Q: What does r2SCAN molecular dynamics give for one impact of a neutral 5 eV Cl atom on rearranged form of bare β-Si3N4(0001) (incident along the normal, on a line that passes 1.78 Å from N 0.8 Å below the top and 0.46 Å from Si 1.9 Å below the top, slab at 0 K) (remark: the total energy wasn't well conserved; one trajectory, not a mean)?
A: The largest recoil energy imparted to any one silicon atom of the target is 0.71 eV and the largest recoil energy imparted to any one nitrogen atom of the target is 0.44 eV.